First-principles data

CHGNet 0.3.0 (machine-learned potential) gives spinel CdAl2O4 in Fd-3m (at 4 GPa) an aggregate compressional wave velocity V_P of 7.141 km/s, a speed of sound (shear waves, polycrystal) of 3.023 km/s and a Θ_D (elastic) of 463.2 K.

MACE-MPA-0 (machine-learned potential) predicts that ZrFeRhIn in F-43m has an aggregate compressional wave velocity V_P of 4.819 km/s, a speed of sound (shear waves, polycrystal) of 2.468 km/s and a Θ_D (elastic) of 321.6 K.

DFT (r2SCAN) predicts that CoPtNi2Al4 in P4mm has an aggregate compressional wave velocity V_P of 5.906 km/s, a speed of sound (shear waves, polycrystal) of 3.026 km/s and a Θ_D (elastic) of 436.7 K.

DFT (PBEsol) gives HfSi in Fm-3m an aggregate compressional wave velocity V_P of 4.548 km/s, a speed of sound (shear waves, polycrystal) of 2.250 km/s and a Θ_D (elastic) of 283.3 K.

DFT (PBEsol) gives Sr3Bi2 in R-3c an aggregate compressional wave velocity V_P of 2.609 km/s, a speed of sound (shear waves, polycrystal) of 1.242 km/s and a Θ_D (elastic) of 117.2 K.

optB86b-vdW gives MgZrCoIn in F-43m (on the lattice of MgZrIrIn) an aggregate compressional wave velocity V_P of 4.438 km/s, a speed of sound (shear waves, polycrystal) of 2.290 km/s and a Θ_D (elastic) of 291.7 K.

SevenNet-l3i5 (machine-learned potential) predicts that TiIn7 in Fm-3m has an aggregate compressional wave velocity V_P of 2.738 km/s, a speed of sound (shear waves, polycrystal) of 0.858 km/s and a Θ_D (elastic) of 100.5 K.

DFT (r2SCAN) predicts that Mn2SbBi in R-3m (on the lattice of Sc2SbBi) has an aggregate compressional wave velocity V_P of 2.948 km/s, a speed of sound (shear waves, polycrystal) of 1.662 km/s and a Θ_D (elastic) of 185.2 K.

MACE-MPA-0 (machine-learned potential) predicts that Nb8AlCr3Mo4 in Pm-3m has an aggregate compressional wave velocity V_P of 5.998 km/s, a speed of sound (shear waves, polycrystal) of 2.699 km/s and a Θ_D (elastic) of 358.6 K.

MACE-MPA-0 (machine-learned potential) predicts that Gd3SnS in Pm-3m has an aggregate compressional wave velocity V_P of 3.433 km/s, a speed of sound (shear waves, polycrystal) of 1.692 km/s and a Θ_D (elastic) of 185.0 K.

MACE-MPA-0 (machine-learned potential) predicts that CaF2-type PtAl2 has an aggregate compressional wave velocity V_P of 4.586 km/s, a speed of sound (shear waves, polycrystal) of 2.160 km/s and a Θ_D (elastic) of 279.3 K.

DFT (r2SCAN) predicts that SrCaRh2O6 in C2/m has an aggregate compressional wave velocity V_P of 6.745 km/s, a speed of sound (shear waves, polycrystal) of 3.679 km/s and a Θ_D (elastic) of 539.9 K.